At the r²SCAN+D4 level, trinickel tetrasulfide (Ni3S4) in Fd-3m shows an E_f of -0.52 eV per atom. Experiment gives it a formation enthalpy of -301.2 kJ/mol (298 K).
According to r2SCAN, Fe2GeO4 in Fd-3m has an E_f of -1.54 eV per atom.